According to LAK ΔSCF on r2SCAN geometries, an In atom (with a share of the trapped electrons; neighbours O at 2.12, 2.29 and 2.41 Å; nearest metal Ga at 3.07 Å; 4.04 Å from the defect) at interstitial H (charge -1; as a hydroxyl; nearest metals Ga at 2.4 Å, Zn at 2.5 Å, Ga at 3.1 Å, Ga at 3.6 Å and Zn at 3.6 Å) in InGaZnO4 (amorphous, low density, 5.24 g/cm³) (remark: not checked against measurements; a learned potential made the glass; it may ionize in a larger cell; metals trap two of the electrons, and in HSE06 such forms are almost never as stable as charge +1; includes a lasting rearrangement of the glass; without the cell's charged background, about 0.2 eV higher per unit of positive charge) has an In 3d binding energy relative to the average for indium in the defect-free film of -0.57 eV. At the r2SCAN+rVV10 level, the etch step (*O)3Si(OH) + HF(g) → (*O)2SiF(OH) + *OH (HF breaking the Si-O back bond, with a neighbouring group of the surface as the proton's relay) on amorphous SiO2 surface bearing 1.4 free OH groups per square nanometer (at the Si that starts bonded to O at 1.62, O at 1.63, O at 1.65 and O at 1.66 Å, whose 1.63 Å bond breaks, 1.45 nm² cell) (remark: one patch of a glass that a learned potential made; one site of one small amorphous model; the surface is metastable, as it has a lower form) shows a ΔZPE for reactant adsorption of 0.09 eV.